## neutral Cl atom interacting with a neutral Nb atom in vacuum, in the lowest electronic state located
scalar-relativistic r²SCAN results
HOMO level at 2 Å separation: -3.80 eV

## an isolated pair of neutral O and Cl atoms, lowest electronic state found
scalar-relativistic r²SCAN results
HOMO level at 0.8 Å separation: -3.61 eV
HOMO level at 0.9 Å separation: -3.79 eV
HOMO level at 1 Å separation: -4.14 eV
HOMO level at 1.1 Å separation: -4.58 eV
HOMO level at 1.2 Å separation: -5.05 eV
HOMO level at 1.3 Å separation: -5.50 eV

## neutral Ru atom interacting with a neutral Cs atom in vacuum, in the lowest electronic state located
scalar-relativistic r²SCAN results
HOMO level at 0.35 Å separation: -4.87 eV
HOMO level at 0.4 Å separation: -3.87 eV
HOMO level at 0.45 Å separation: -4.06 eV
HOMO level at 0.5 Å separation: -4.78 eV
HOMO level at 0.6 Å separation: -4.68 eV
HOMO level at 0.7 Å separation: -3.30 eV

## neutral C atom interacting with a neutral Rh atom in vacuum, in the lowest electronic state located
scalar-relativistic r²SCAN results
HOMO level at 1 Å separation: -3.92 eV
HOMO level at 1.1 Å separation: -4.13 eV
HOMO level at 1.2 Å separation: -4.33 eV
HOMO level at 1.3 Å separation: -4.52 eV
HOMO level at 1.4 Å separation: -4.67 eV

## an isolated pair of neutral Se and Os atoms, lowest electronic state found
scalar-relativistic r²SCAN results
HOMO level at 1.4 Å separation: -4.85 eV
HOMO level at 1.5 Å separation: -4.53 eV
HOMO level at 1.6 Å separation: -4.35 eV
HOMO level at 1.8 Å separation: -4.74 eV
HOMO level at 2 Å separation: -5.13 eV

## an isolated pair of neutral Be and Fe atoms, lowest electronic state found
scalar-relativistic r²SCAN results
HOMO level at 0.1 Å separation: -5.34 eV
HOMO level at 0.125 Å separation: -5.38 eV
HOMO level at 0.15 Å separation: -5.42 eV
HOMO level at 0.2 Å separation: -5.48 eV
HOMO level at 0.25 Å separation: -5.54 eV
HOMO level at 0.3 Å separation: -4.96 eV

## neutral Sn atom interacting with a neutral Tl atom in vacuum, in the lowest electronic state located
scalar-relativistic r²SCAN results
HOMO level at 0.9 Å separation: -1.61 eV
HOMO level at 1 Å separation: -2.81 eV
HOMO level at 1.1 Å separation: -5.97 eV
HOMO level at 1.2 Å separation: -6.04 eV
HOMO level at 1.3 Å separation: -5.71 eV
HOMO level at 1.4 Å separation: -5.38 eV

## neutral F atom interacting with a neutral Mn atom in vacuum, in the lowest electronic state located
scalar-relativistic r²SCAN results
HOMO level at 1.5 Å separation: -3.97 eV

## neutral Ni atom interacting with a neutral I atom in vacuum, in the lowest electronic state located
scalar-relativistic r²SCAN results
HOMO level at 1.3 Å separation: -5.69 eV
HOMO level at 1.4 Å separation: -5.36 eV
HOMO level at 1.5 Å separation: -5.17 eV
HOMO level at 1.6 Å separation: -5.04 eV
HOMO level at 1.8 Å separation: -4.95 eV
HOMO level at 2 Å separation: -4.85 eV

## neutral Li atom interacting with a neutral Sc atom in vacuum, in the lowest electronic state located
scalar-relativistic r²SCAN results
HOMO level at 0.7 Å separation: -4.24 eV
HOMO level at 0.8 Å separation: -4.12 eV
HOMO level at 0.9 Å separation: -3.98 eV
HOMO level at 1 Å separation: -3.89 eV
HOMO level at 1.1 Å separation: -3.84 eV
HOMO level at 1.2 Å separation: -3.82 eV

## neutral Pd atom interacting with a neutral Ta atom in vacuum, in the lowest electronic state located
scalar-relativistic r²SCAN results
HOMO level at 1.5 Å separation: -3.72 eV
HOMO level at 1.6 Å separation: -3.76 eV
HOMO level at 1.8 Å separation: -3.84 eV
HOMO level at 2 Å separation: -3.86 eV
HOMO level at 2.2 Å separation: -3.84 eV

## neutral Ne atom interacting with a neutral Lu atom in vacuum, in the lowest electronic state located
scalar-relativistic r²SCAN results
HOMO level at 2 Å separation: -2.43 eV
HOMO level at 2.2 Å separation: -2.47 eV
HOMO level at 2.4 Å separation: -2.46 eV
HOMO level at 2.6 Å separation: -2.51 eV
HOMO level at 2.8 Å separation: -2.55 eV
HOMO level at 3 Å separation: -2.57 eV

## neutral Ag atom interacting with a neutral Lu atom in vacuum, in the lowest electronic state located
scalar-relativistic r²SCAN results
HOMO level at 1.5 Å separation: -3.65 eV
HOMO level at 1.6 Å separation: -3.46 eV
HOMO level at 1.8 Å separation: -3.65 eV
HOMO level at 2 Å separation: -3.71 eV
HOMO level at 2.2 Å separation: -3.78 eV
HOMO level at 2.4 Å separation: -3.84 eV

## neutral Si atom interacting with a neutral I atom in vacuum, in the lowest electronic state located
scalar-relativistic r²SCAN results
HOMO level at 0.25 Å separation: -2.09 eV
HOMO level at 0.3 Å separation: -2.17 eV
HOMO level at 0.35 Å separation: -2.16 eV
HOMO level at 0.4 Å separation: -1.81 eV
HOMO level at 0.45 Å separation: -2.20 eV
HOMO level at 0.5 Å separation: -1.91 eV

## neutral Co atom interacting with a neutral Rh atom in vacuum, in the lowest electronic state located
scalar-relativistic r²SCAN results
HOMO level at 0.3 Å separation: -4.70 eV
HOMO level at 0.35 Å separation: -4.24 eV
HOMO level at 0.4 Å separation: -4.84 eV
HOMO level at 0.45 Å separation: -4.71 eV
HOMO level at 0.5 Å separation: -4.10 eV
HOMO level at 0.6 Å separation: -4.53 eV

## neutral Br atom interacting with a neutral Ru atom in vacuum, in the lowest electronic state located
scalar-relativistic r²SCAN results
HOMO level at 0.7 Å separation: -4.95 eV
HOMO level at 0.8 Å separation: -5.40 eV
HOMO level at 0.9 Å separation: -5.19 eV
HOMO level at 1 Å separation: -4.58 eV
HOMO level at 1.1 Å separation: -5.02 eV
HOMO level at 1.2 Å separation: -4.76 eV